{"compound": "strontium aluminum lead oxide (SrAl2PbO6)", "space_group": "P4/mmm", "system": "pressurized to 8 GPa", "method": "PW91", "cell volume per atom [Å³ per atom]": 10.6}